Simulation summary

With LDA, we obtain for Hf$_{3}$Zr$_{3}$S$_{2}$Se$_{10}$ (Cm) a theoretical band gap of 0.38 eV.
Calculations on Sr4Ni4Sn2Si3Ge3 (Cm) with HSEsol yield a theoretical band gap of 0.00 eV.
With HSE06+D3, we obtain for a two-dimensional (2D) nanosheet of Sn$_{3}$S$_{4}$Se$_{2}$ (R3) (1-layer) a theoretical band gap of 2.07 eV.
Calculations on a (010)-oriented surface of La$_{6}$C$_{2}$N (C2/m) (5.5 Å thick) with HSE06 yield a theoretical band gap of 0.00 eV.
Calculations on a (010)-oriented slab of CaAgGe$_{2}$ (approximately 8 Å thick, indexed in the unit cell of the ordered structure) with HISS yield a theoretical band gap of 0.00 eV.
With HISS, we obtain for a (001)-oriented surface of Mo$_{4}$AlS$_{8}$ (I$\bar{4}$m2) (9.7 Å thick) (remark: doubtful: the cells may be in different spin or electronic states, so their differences needn't come from the stated change) a theoretical band gap of 1.15 eV.
Calculations on a (010)-oriented surface of ordered InP$_{0.4}$As$_{0.4}$Sb$_{0.2}$ (Cm) (4.3 Å thick) with HSE06 yield a theoretical band gap of 2.24 eV.
With vdW-DF, we obtain for a sheet of Pd3V2S8 (P-3m1) (1 layer) a theoretical band gap of 1.81 eV.
With r2SCAN+SOC, we obtain for RbAgHgTe$_{2}$ (C2/m) a theoretical band gap of 0.42 eV.
Calculations on a (010)-oriented surface of Mg$_{2}$CdTe$_{3}$ (Cc) (13.7 Å thick) with HSE06 yield a theoretical band gap of 2.85 eV.
With PBEsol, we obtain for a (001)-oriented slab of ZrAuAl$_{2}$ (thickness t ≈ 13 Å (ordered-cell indices), Ga substitution at the outermost Al sites) a theoretical band gap of 0.00 eV.
With SCAN0, we obtain for ordered Ba$_{0.5}$Ca$_{0.5}$Y$_{2}$O$_{4}$ (F$\bar{4}$3m) a theoretical band gap of 6.23 eV.